Task: estimate the DFT (PBEsol) result for the neutral Te vacancy in rock salt PbTe (32-atom cell, Pb-rich growth conditions).
Answer: formation energy E_f 1.38 eV

Task: estimate the DFT (PBE) result for the Hf₂TiC₃(101̄0) surface in P3̄m1 (11.2 Å thick).
Answer: average distance from each atom to its closest neighbor 2.155 Å, distance between the top and bottom atomic planes of the slab 9.924 Å and shortest interatomic distance 2.038 Å

Q: What does DFT (r2SCAN) give for the neutral O vacancy (6-fold site) in KBa₃Ru₂O₉ in P6₃/mmc (calculated in a cell of 30 atoms)?
A: The total spin magnetic moment of the cell is 10 Bohr magnetons and the highest spin moment of any atom is 1.271 Bohr magnetons.

Task: estimate the DFT (PBE) result for the neutral Nb vacancy (site 2 of 2) in Ta₂Nb₃N₅ in P6̄m2 (40-atom supercell, referenced to the pure elements).
Answer: formation energy E_f 3.55 eV

Task: estimate the PBE+D3 result for the neutral Mg vacancy (4-fold site) in Mg₂PCl in P3m1 (36-atom supercell, referenced to the pure elements) (remark: doubtful: it includes the strain energy of another functional's geometry).
Answer: formation energy E_f 3.43 eV

Q: What does DFT (r2SCAN) give for the (010) surface of WIrO4 in Cmmm (6.7 Å film) (remark: doubtful: it includes the strain energy of another functional's geometry)?
A: The specific surface energy is 1.23 J/m2.

Q: What does DFT (PBE) give for In₄SiGe₃O₁₄ in R3̄m?
A: The ΔEf is -1.70 eV per atom.

Q: What does SevenNet-0 (machine-learned potential) give for the In₂GaAlN₄(112̄0) surface in P3m1 (8.4 Å thick)?
A: The specific surface energy is 1.13 J/m2.

Q: What does DFT (PBE) give for the (11-20) surface of InPbTe2 in R-3m (9.0 Å film)?
A: The specific surface energy is 0.18 J/m2.

Task: estimate the DFT (LDA) result for the Co₂AsSb(010) surface in Cm (5.5 Å thick) (remark: doubtful: it includes the strain energy of another functional's geometry).
Answer: specific surface energy 1.75 J/m2

Q: What does DFT (LDA) give for the (100) surface of rutile HfO2 in P42/mnm (12.0 Å film) (remark: doubtful: it includes the strain energy of another functional's geometry)?
A: The specific surface energy is 1.63 J/m2.

Q: What does DFT (PBE) give for InGa₂AlP₂As₂ in Pm (remark: doubtful)?
A: The static k value is 14.2.

Task: estimate the BLYP result for a free-standing 2D crystal of SrSnO₂ (remark: doubtful).
Answer: ionization potential (IP) 0.65 eV

Q: What does PET-OMat-S (machine-learned potential) give for Ta3Nb2C5 in Immm?
A: The bulk modulus is 305 GPa.

Task: estimate the DFT (PBEsol) result for CdPbO₂ in P2₁/m.
Answer: volume per atom 18.7 A^3/atom

Task: estimate the DFT (PBEsol) result for the rutile CrO₂(100) surface (6.6 Å thick).
Answer: average distance from each atom to its closest neighbor 1.822 Å, distance between the top and bottom atomic planes of the slab 6.159 Å and shortest interatomic distance 1.782 Å